Calculated properties

Task: estimate the r2SCAN meta-GGA result for the ZnAgAu2(11-20) surface in R-3m (4.3 Å thick film).
Answer: specific surface energy 1.04 J m-2

Task: estimate the r2SCAN meta-GGA result for a neutral Au vacancy defect (next to 5 Sb and 1 Sn) in SnAu3Sb2 in I4/mmm (30-atom host supercell, chemical potentials taken from the elemental phases).
Answer: energy of formation 0.24 eV